Calculations on cubic Ca₃SrO₄ (P4̄3m) with DFT-PBEsol yield a total (electronic + ionic) dielectric constant of 7.

Calculations on tetragonal Ga₄MoV₃Hf₄ (I4̄2m) with DFT-r2SCAN yield a D(E) averaged from about 0.4 eV below to about 0.4 eV above EF of 0.698 states/eV per atom, a highest Γ-point phonon frequency of the simulation cell of 281.9 cm⁻¹ and a mixing energy relative to HfVGa and HfMoGa in the P4/nmm structure of -14.45 meV/atom.

With DFT-r2SCAN, we obtain for Ba4CuAg7 (Fmm2) a mean interatomic distance between copper and its 3 nearest neighbouring atoms of 2.648 angstrom.

Calculations on HgGa4P4Te (R3m) (-1.2% biaxial strain in the (0001) plane) with DFT (LDA) yield a D(E) averaged from about 0.2 eV below to about 0.2 eV above EF of 0.118 states/eV per atom, a strain energy per atom of 2.901 meV/atom and an average in-plane stress (σxx + σyy)/2 (tensile > 0) of -1.661 GPa.